Formula, Case, Functional, Remark, Energetically favored charge state with EF at the VBM of silicon [e], "q(EF = EC), Si [e]"
SiO2:N on Si(110), "Si dangling bond (backed by three Si, a centre of the Pb family) near the interface, 1.0 Å into the Si from interface 2", DFT-r2SCAN, one site in one model; shallow levels aren't counted, 0.00, -1